Within r²SCAN, a neutral Ga vacancy (Vac_Ga) (next to 2 Ga and 10 V) in V5Ga3 (I-4m2) (periodic cell with 32 atoms) is found to have a DOS near E_F (about ±0.4 eV) of 0.741 states/eV per atom.